[PBEsol] Bi2Mg2Sr(11-20) slab [P-3m1], 9.6 Å film: electron affinity = 3.4 eV